First-principles data

- tetragonal Lu4NiN3 (No. 99): DFT-LDA net moment 0.00 μB per atom
- rhombohedral Mg15Ni14O32 (No. 155): r²SCAN+U density 4.90 g/cm³, energy above competing phases 40 meV/atom
- tetragonal CuBe2BS4 (No. 121), temperature: 300: Boltzmann equation in the hybrid HSE06 mean lattice thermal conductivity in HSE06 at 300 K 21.2 W/(m K), lattice thermal conductivity in its worst direction at 300 K by the Boltzmann equation in HSE06 20.67 W/(m K), ratio of the best direction's lattice thermal conductivity to the worst's at 300 K by the Boltzmann equation in HSE06 1.08, mean width of the phonons, as a share of their frequency, at 300 K by the Boltzmann equation in HSE06 0.82 %, share of the lattice thermal conductivity that is tunnelling between modes at 300 K by the Boltzmann equation in HSE06 0.97 %
- CdBi2 (Pa-3): r²SCAN, intrinsic part, bands filled at 300 K spin Hall conductivity in r2SCAN 859 ħ/e S/cm
- trigonal RbErHgCl6 (No. 149): r²SCAN+rVV10 bulk modulus 16 GPa
- α-MnTe (P63/mmc), temperature: 300: Boltzmann equation in the hybrid HSE06 mean width of the phonons, as a share of their frequency, at 300 K by the Boltzmann equation in HSE06 4.46 %, share of the lattice thermal conductivity that is tunnelling between modes at 300 K by the Boltzmann equation in HSE06 8.37 %
- BiGeSe3 (R-3): HSE06+D3 energy of formation -0.36 eV per atom
- cubic Bi3Rh3O11 (No. 201), gap: HSE06, wavelength: 248, period: 100, width: 30, height: 150: Meep, on PBEsol wire-grid extinction ratio at 248 nm 43.7 dB, wire-grid transmittance at 248 nm 40 %
- LaTiSiO4N (Cc): r²SCAN+rVV10 density 4.94 g/cm³, energy above competing phases 158 meV/atom, cohesive energy 6.75 eV/atom
- monoclinic monocalcium gallate, (10-2) face: r²SCAN surface energy 1.24 J/m²
- CsBiSb (Fmmm): r²SCAN+rVV10 volume 50.6 Å³ per atom
- monoclinic InPb3Bi (No. 8): r²SCAN+rVV10 energy of formation 0.03 eV per atom
- BaPdF4 (P4/mbm): r²SCAN+rVV10 energy of formation -2.83 eV per atom
- rhombohedral BiCuTeSe (No. 160), temperature: 300, bands: hse06, doping: 20: Boltzmann transport at a constant relaxation time (r²SCAN's bands fitted to HSE06's, with spin-orbit coupling) Seebeck coefficient with 10²⁰ holes per cm³ at 300 K from the bands alone 111 μV/K, conductivity mass with 10²⁰ holes per cm³ at 300 K 0.49 mₑ, complexity factor with 10²⁰ holes per cm³ at 300 K 2.4, peak power factor with holes at 300 K for 10 fs 7.2 μW/(cm K²), peak power factor with holes at 300 K for 10 fs along the best axis 9.8 μW/(cm K²), ratio of the best axis's peak power factor with holes at 300 K to the worst axis's at that doping 4.8
- KAsTeS (Cc): HSE theoretical band gap 1.13 eV
- tetragonal Pb3BiTe2 (No. 139): r²SCAN+rVV10 volume 33.8 Å³ per atom